| Crystal | Case | Theory | E_vac − EF [eV] |
|---|---|---|---|
| ZrMoS4 | 2D sheet | PBEsol | 6.2 |
| ordered W0.5Mo0.5Te2 | 2D sheet, +2% biaxial strain in its plane | revPBE | 4.4 |
| copper(II) chloride | 2D sheet, +3% uniaxial strain in its plane, at right angles to a shortest lattice vector | PBE | 6.5 |
| InSb | sheet | PBE | 4.6 |